Computed values

* tetragonal intermetallic LuPd2Au (P4_2/mmc): DFT (r2SCAN) plasma energy in r2SCAN 2.99 eV, resistivity at 300 K of a square wire 8 nm wide in r2SCAN 31.8 μΩ cm, phonon-limited resistivity at 77 K by Ziman's formula in r2SCAN 2.85 μΩ cm, rise of the phonon-limited resistivity with temperature at 300 K in r2SCAN 0.35 % per K, Drude lifetime of the electrons at 300 K 37.5 fs, ratio of the highest to the lowest resistivity by direction in r2SCAN 1.16
* trigonal LiGeAsTe3 (P3m1): r²SCAN, of the electrons alone, at long wavelengths birefringence 1.837, refractive index 5.350